Bi4O4Se3 in Amm2; r2SCAN+rVV10; volume: 19.5 Å³ per atom
A-type Sm2O3; DFT-r2SCAN (remark: 4f moments left out); magnetic moment: 0.00 μB per atom